compound, symmetry, method, result
La2Rh6Sb, C2/m, r²SCAN, second-order elastic constant C46 -9.1 GPa
C15H11ClO, P-1, r²SCAN+rVV10, second-order elastic constant C11 21.6 GPa; second-order elastic constant C12 9.7 GPa; second-order elastic constant C13 5.5 GPa; second-order elastic constant C22 14.3 GPa; second-order elastic constant C23 9.0 GPa; second-order elastic constant C33 35.4 GPa
Sr6Ge2N, P21/c, r²SCAN, second-order elastic constant C11 52.2 GPa; second-order elastic constant C12 17.7 GPa; second-order elastic constant C13 17.1 GPa; second-order elastic constant C22 32.9 GPa; second-order elastic constant C23 15.6 GPa; second-order elastic constant C33 54.3 GPa
Ga2SiO4F2, Pnma, r²SCAN, second-order elastic constant C44 107 GPa; second-order elastic constant C55 107 GPa; second-order elastic constant C66 79.5 GPa
Hf3In5, Cmmm, r²SCAN, second-order elastic constant C44 63.5 GPa; second-order elastic constant C55 68.8 GPa; second-order elastic constant C66 43.3 GPa
La3Co7Zn2, R-3m, r²SCAN, second-order elastic constant C11 155 GPa; second-order elastic constant C12 89.4 GPa; second-order elastic constant C13 44.2 GPa; second-order elastic constant C33 151 GPa; second-order elastic constant C44 9.7 GPa; second-order elastic constant C14 -2.4 GPa
MnCo2Pt8, C2/m, r²SCAN, second-order elastic constant C44 125 GPa; second-order elastic constant C55 62.8 GPa; second-order elastic constant C66 112 GPa; second-order elastic constant C15 -9.7 GPa; second-order elastic constant C25 -2.5 GPa; second-order elastic constant C35 16.2 GPa
La2Cu4Ga3Si, P-4m2, r²SCAN, second-order elastic constant C11 169 GPa; second-order elastic constant C12 41.1 GPa; second-order elastic constant C13 78.7 GPa; second-order elastic constant C33 134 GPa; second-order elastic constant C44 50.5 GPa; second-order elastic constant C66 35.7 GPa
CoRh2Te6, C2/m, r²SCAN+rVV10, second-order elastic constant C11 64.4 GPa; second-order elastic constant C12 51.1 GPa; second-order elastic constant C13 37.9 GPa; second-order elastic constant C22 118 GPa; second-order elastic constant C23 44.6 GPa; second-order elastic constant C33 111 GPa
W3NiP4, Pm, r²SCAN, second-order elastic constant C46 -22.9 GPa
BaPd4Pt, Cmmm, r²SCAN, second-order elastic constant C44 62.2 GPa; second-order elastic constant C55 51.8 GPa; second-order elastic constant C66 40.8 GPa
Tl3Sr2US6, C2/m, r²SCAN+rVV10, second-order elastic constant C11 75.7 GPa; second-order elastic constant C12 23.8 GPa; second-order elastic constant C13 29.7 GPa; second-order elastic constant C22 71.8 GPa; second-order elastic constant C23 25.7 GPa; second-order elastic constant C33 65.4 GPa
La3Au5Zn6, Immm, r²SCAN, second-order elastic constant C44 34.5 GPa; second-order elastic constant C55 18.1 GPa; second-order elastic constant C66 37.0 GPa
Y2AuAl, Amm2, r²SCAN, second-order elastic constant C11 124 GPa; second-order elastic constant C12 67.5 GPa; second-order elastic constant C13 55.3 GPa; second-order elastic constant C22 88.1 GPa; second-order elastic constant C23 51.1 GPa; second-order elastic constant C33 134 GPa
SrBiO3, P21/c, r²SCAN, second-order elastic constant C11 185 GPa; second-order elastic constant C12 101 GPa; second-order elastic constant C13 75.8 GPa; second-order elastic constant C22 205 GPa; second-order elastic constant C23 74.2 GPa; second-order elastic constant C33 203 GPa
Sb3O4F, P21/c, r²SCAN, second-order elastic constant C46 -3.4 GPa